{"formula": "methylated a-SiO₂ (SiOCH model) with 2.8 Si-CH₃ and 1.4 OH per nm²", "case": "H2 adsorbed on a full inhibitor layer of hexamethyldisilazane (bound by SiMe3(NHSiMe3) + H* → SiC3H9* + SiC3H11N; 0.7 per nm²), slab cell with a surface area of 1.45 nm²", "xc": "HSE06-D3(BJ)//r²SCAN+rVV10", "remark": "r2SCAN+rVV10 missed its lab check on layers' densities and losses; one patch of a glass that a learned potential made; the slab may have a lower form", "non-dissociative adsorption energy (negative if bound) [eV]": -0.09}